reaction Ir(C2H4)2(Cp)* → Ir(C2H4)(Cp)* + C2H4* on Al/Ir-terminated IrAl(110) by optB88-vdW//rev-vdW-DF2 (remark: this method puts whole depositions too far uphill) -> reaction energy (each species adsorbed separately) -2.08 eV
individual Ni adatom on the TiN(111) slab whose next-layer N sites are saturated with adsorbed NH by transition-state theory on RPBE (remark: the same calculation in r2SCAN+rVV10 missed its lab check on barriers; an idealized termination; the prefactor is assumed, and may be tenfold off) -> rate per path of hopping in the easiest direction (25 °C) 4e-06 s⁻¹, rate per path of hopping in the easiest direction (100 °C) 0.023 s⁻¹, rate per path of hopping in the easiest direction (250 °C) 470 s⁻¹, rate per path of hopping in the easiest direction (400 °C) 120000 s⁻¹
gaseous AuMe(C2H4), name: (ethylene)(methyl)gold by binary-encounter-Bethe (BEB) theory on Hartree-Fock orbitals with an ωB97M-V threshold (remark: not checked against measurements; Hartree-Fock's electronic state may differ from DFT's) -> peak total electron-impact ionization cross section 14.1 Å², electron energy at the peak of the ionization cross section 76 eV
amorphous In-Zn oxide (In:Zn = 2:1), O atom (bonded to 3 In; 3.46 Å from the defect) at interstitial H (charge -1; as H on metal; nearest metals In at 1.8 Å, In at 1.9 Å, Zn at 2.9 Å, In at 3.0 Å and Zn at 3.4 Å) by DFT (r2SCAN) (remark: such values missed their lab check; a learned potential made the glass; usually not the lowest form at this charge) -> quadrupole coupling C_Q of ¹⁷O 5.16 MHz, field-gradient asymmetry η 0.10
amorphous In-Ga-Zn-O (In:Ga:Zn = 2:1:3), In atom (neighbours O at 2.06, 2.16, 2.16, 2.20 and 2.21 Å; nearest metal Zn at 2.99 Å; 4.58 Å from the defect) at an O vacancy (charge +1; the missing O was bonded to 2 In and 2 Zn; nearest metals Zn at 2.0 Å, In at 2.0 Å, In at 2.4 Å, Zn at 2.8 Å and In at 3.4 Å) by DFT (r2SCAN) (remark: not checked against measurements; a learned potential made the glass; it may ionize in a larger cell; this method's Ga and In couplings were 30 to 70% too small in two measured radicals; the isotropic part lacks core polarization; this form is never the stable one in HSE06) -> isotropic ¹¹⁵In hyperfine coupling 81.7 MHz, principal ¹¹⁵In hyperfine value (smallest in size) 80.7 MHz, principal ¹¹⁵In hyperfine value (middle in size) 81.1 MHz, principal ¹¹⁵In hyperfine value (largest in size) 83.2 MHz
amorphous InGaZnO₄ quenched at 3 K/ps, O atom (of a hydroxyl; neighbours Zn at 2.13 Å (which has 5 O), In at 2.21 Å (5 O), In at 2.49 Å (6 O); H at 0.970 Å; 0.97 Å from the defect) at interstitial H (charge +1; as a hydroxyl; nearest metals Zn at 2.4 Å, Zn at 2.5 Å, In at 2.6 Å, In at 2.8 Å and Ga at 3.3 Å), 1 eV broadening, energy scale calibrated to ZnO's measured peak by LAK with a full core hole on r²SCAN geometries (remark: such values missed their lab check; a learned potential made the glass) -> onset of the O K-edge absorption (where the cross-section reaches 0.25 Mb) 533.07 eV, centroid of the O K-edge absorption (over 528 to 548 eV) 539.03 eV, peak energy of the O K-edge absorption (1st of 2 peaks) 535.2 eV, peak energy of the O K-edge absorption (2nd of 2 peaks) 538.8 eV
pseudomorphic Ru on Ti(0001), 3 monolayers by r²SCAN+rVV10 (remark: the slab's magnetism may be an artefact) -> work function 4.69 eV, shortest distance from the first layer to substrate Ti 2.47 Å, magnitude of the top layer's Hirshfeld spin moment per atom 0.00 μB, top layer's d-band centre relative to the Fermi level -1.48 eV
reaction Mo((CH3)3CN)2(C2H4)Cl* → Mo((CH3)3CN)2Cl* + C2H4* on Mo(110) by r²SCAN+rVV10//rev-vdW-DF2 (remark: this method puts whole depositions too far uphill) -> reaction energy (each species adsorbed separately) -0.31 eV
reaction Ir(MeCp)(chd)* → Ir(cyclo[CH2CHCHCHCHCH])(MeCp)* + H* on Ir(111) precovered with 7.4 O per nm², 1.61 nm² cell, chd: 1,3-cyclohexadiene by r²SCAN+rVV10//rev-vdW-DF2 (remark: the same calculation in rev-vdW-DF2 missed its lab check on clean surfaces' barriers; an adsorbed state may be short-lived) -> activation barrier from the adsorbed reactant 0.36 eV
gas-phase reaction Ir(CO)3(NO) → Ir(CO)2(NO) + CO by PBE0-D3(BJ) (remark: not checked against measurements) -> bond dissociation enthalpy at 298 K 135.8 kJ/mol, reaction entropy at 298 K and 1 bar 163 J/(mol K)
Si_P in free-standing monolayer phosphorene by hybrid DFT (HSE06) (remark: such sites, shapes and spins missed their lab check) -> net spin moment (charge +1) 0.0 μB, distance from the Si atom to its nearest neighbour, P (charge +1) 2.25 Å, Bader charge of the Si atom (charge +1) 1.59 e, net spin moment (charge 0) 1 μB, distance from the Si atom to its nearest neighbour, P (charge 0) 2.25 Å, Bader charge of the Si atom (charge 0) 1.49 e
zinc blende boron arsenide, Liᵢ, charge +1, no free-carrier scattering, 1e20 defects/cm³ by HSE06 (partly with r²SCAN force constants) + T-matrix and Boltzmann transport (remark: the same calculation in r2SCAN missed its lab check on dopants that give free carriers) -> mean phonon-defect scattering rate from the force-constant change alone (1.5 THz) 0.026 ns⁻¹, mean phonon-defect scattering rate from the force-constant change alone (2 THz) 0.090 ns⁻¹, mean phonon-defect scattering rate from the force-constant change alone (3 THz) 0.61 ns⁻¹, mean phonon-defect scattering rate from the force-constant change alone (4 THz) 4.0 ns⁻¹, mean phonon-defect scattering rate from the force-constant change alone (6 THz) 32 ns⁻¹, mean phonon-defect scattering rate from the force-constant change alone (8 THz) 28 ns⁻¹